Relaxed structures from a DFT study of Zn on Hf's site in HfZrO4 (P-1)

They can include metastable forms and reference structures, such as a clean host or a free molecule. Learned potentials proposed many of the starting structures, and made any amorphous part.

A periodic cell (Hf11O48ZnZr12, charge +2), relaxed in r2SCAN with forces of up to 0.55 eV/Å left:
72
Lattice="-6.0065 5.1987 -5.2178 -6.0416 -5.2094 -5.2139 -3.3502 0.0228 10.493" pbc="T T T"
O -8.576 -0.828 -7.133
Zr -10.319 0.232 -6.7
Hf -7.418 -2.324 -6.332
Hf -7.34 2.793 -6.323
O -9.047 1.706 -6.031
O -10.941 -1.247 -5.323
O -6.351 -3.966 -5.211
O -11.363 1.306 -5.053
O -6.232 1.332 -5.097
O -8.144 -1.689 -4.456
O -8.118 3.543 -4.501
Hf -9.779 2.406 -4.157
Hf -9.83 -2.796 -4.13
Zn -5.491 -2.667 -3.989
Zr -6.919 -0.153 -3.697
Zr -12.048 -0.197 -3.649
O -8.596 0.953 -3.381
O -10.479 -1.335 -2.716
O -5.297 3.895 -2.734
O -5.414 -1.272 -2.635
O -10.901 1.367 -2.492
O -5.782 1.404 -2.484
O -5.871 -3.895 -2.407
O -2.557 -0.982 -1.963
O -7.693 -0.916 -1.797
O -7.673 4.275 -1.831
O -12.769 -0.852 -1.732
Zr -9.319 0.227 -1.494
Zr -4.253 0.196 -1.535
Zr -14.539 0.182 -1.425
Hf -6.45 2.839 -1.071
Hf -6.45 -2.352 -1.035
O -3.06 1.746 -0.849
O -8.104 -3.525 -0.684
O -8.162 1.763 -0.739
O -9.968 -1.274 -0.092
O -4.874 -1.246 -0.074
O -10.454 1.298 0.142
O -5.371 1.303 0.147
O -7.192 -1.67 0.838
O -7.258 3.577 0.807
O -12.294 -1.727 0.86
Hf -8.868 -2.779 1.128
Hf -8.889 2.396 1.152
Zr -10.999 -0.255 1.515
Zr -0.888 -0.215 1.507
Zr -5.991 -0.171 1.565
O -12.737 0.996 1.669
O -7.713 0.906 1.868
O -2.591 0.957 1.853
O -7.681 -4.162 2.041
O -9.527 -1.342 2.542
O -4.392 -1.34 2.527
O -9.507 3.912 2.575
O -10.092 -3.821 2.741
O -10.024 1.372 2.766
O -4.91 1.366 2.768
O -6.718 -0.932 3.581
Zr -3.312 0.275 3.725
Zr -8.438 0.25 3.798
Hf -5.416 -2.392 4.041
Hf -5.546 2.842 4.165
O -7.255 1.78 4.458
O -7.069 -3.557 4.65
O -9.228 -1.182 5.128
O -9.098 3.924 5.175
O -4.227 -1.261 5.255
O -4.407 1.338 5.362
O -6.936 -3.095 6.058
Hf -8.002 2.444 6.354
Zr -5.05 -0.024 6.858
O -6.889 0.791 6.955
